formula & symmetry & case & method & remark & result \\
\hline
Al₂AgTi & P6̄m2, No. 187 & - & r²SCAN & - & bulk elastic modulus 115 GPa \\
AlPtRhMg & F4̄3m, No. 216 & - & HSE06 & doubtful: it includes the strain energy of another functional's geometry & heat of formation -1.1 eV/atom \\
titanium nitride bromide & Pmmn, No. 59 & at the lattice parameters of HfNBr & LDA & - & calculated minimum direct energy gap 0.294 eV \\
half-Heusler SnPtZr & - & - & r²SCAN & without LO-TO splitting & highest Γ-point phonon frequency 191 cm⁻¹ \\
SrGe₂S₃ & P3̄m1, No. 164 & - & GGA-PBEsol & - & ΘD (elastic) 371.4 K \\
NaGeP & P3m1 & - & HSE06 & - & calculated band gap Eg 1.1 eV \\
Hg2Cd4S3Se3 & P3m1 & - & GW (G0W0@r2SCAN) & - & calculated band gap Eg 0.8 eV \\
Ag₂ScYSr₂Se₆ & Cm, No. 8 & - & GGA-PBEsol & - & mean Sc-site bond distance (CN = 6) 2.743 Å \\